Within DFT (r2SCAN), PaAuSi (No. 187) is found to have a net magnetic moment of 0.00 μB/atom.
Within BEEF-vdW, Cu2SiO4 (No. 88) is found to have a net magnetic moment of 0.00 μB/atom.
Within r2SCAN+U, NaTi2MoO6 (No. 8) is found to have a density of 3.78 g/cm³ and an energy above competing phases of 82 meV/atom.
WOCl3 (No. 2) was studied in r2SCAN+rVV10, where its shear modulus equals 14 GPa and its Young's modulus equals 33.9 GPa.
NaMn2CrO6 (No. 8) was studied in r2SCAN+rVV10 (remark: the magnetic order is undecided), where its largest atomic moment equals 2.47 μB, its magnetisation equals 0.30 T and its lead of parallel spins over the best other order equals -23 meV per magnetic atom.
Pb4HgS5 (No. 1) was studied in r2SCAN+rVV10, where its volume equals 26.0 Å³/atom.
Zr2Ti2SbAs (No. 107) was studied in DFT (r2SCAN), where its density equals 6.87 g/cm³, its energy above competing phases equals 20 meV/atom, its cohesive energy equals 5.25 eV/atom and its states at Fermi level equals 0.52 per eV per atom.
AgBeAlTe3 (Cc) was studied in hybrid DFT (HSE06), where its calculated least direct gap equals 2.10 eV, its density equals 5.27 g/cm³ and its energy above competing phases equals 34 meV/atom.